Computed values

Crystal	Space group	Theory	Result	measured
NiFeAlO4	P4122	r2SCAN+U	largest atomic moment 4.01 μB; magnetisation 1.17 T; lead of parallel spins over the best other order 3 meV per magnetic atom	NiFeAlO4 (spinel, Fd-3m): saturation magnetisation = 0.09 T
MgBeS2 (magnesium beryllium sulfide)	P3m1, No. 156	r2SCAN+rVV10	formation energy -1.3 eV per atom	-
monoclinic FePO4	-	r2SCAN+U	calculated least direct gap 2.95 eV	-
Eu3SnI8 (europium tin iodide)	R-3m, No. 166	r2SCAN+rVV10	volume 43 Å³ per atom	-
K3Be2H7 (potassium beryllium hydride)	C2, No. 5	DFT (PBE)	density 1.33 g/cm³; energy above competing phases 7 meV/atom; cohesive energy 2.42 eV/atom	-
TiNb2	I4/mmm	DFT (PBE)	density 7.27 g/cm³; energy above competing phases 41 meV/atom; cohesive energy 6.38 eV/atom; states at Fermi level 2.01 per eV per atom	-
Ti3Te4 (titanium telluride)	R-3m, No. 166	r2SCAN+rVV10	formation energy -0.8 eV per atom	-
FeCo2Ir5	I4/mmm	DFT (r2SCAN)	volume 13 Å³ per atom	-